When WLu2O6 (No. 13) is calculated with HSE06, the calculated least direct gap is 4.76 eV and the calculated band gap with spin-orbit coupling is 4.67 eV. We ran r²SCAN+rVV10 on InZnON (No. 29) and found that its bulk modulus is 141 GPa.